First-principles data

- amorphous InGaZnO4 (cooled at 270 K/ps), O atom (neighbours Ga at 1.84 Å (which has 2 O), Ga at 1.94 Å (5 O), In at 2.18 Å (6 O); 2.68 Å from the defect) at an O vacancy holding one H (charge 0; as H on metal; the missing O was bonded to 1 In, 1 Ga and 1 Zn; nearest metals Ga at 1.3 Å, Zn at 2.2 Å, In at 2.3 Å, In at 3.1 Å and Ga at 3.5 Å): HSE06 on r2SCAN geometries (remark: a learned potential made the glass; it may ionize in a larger cell; this form is never the stable one in HSE06) s-orbital spin population in the atom's PAW sphere 0.005 electrons, α minus β p-electron population in the atom's PAW sphere 0.060 electrons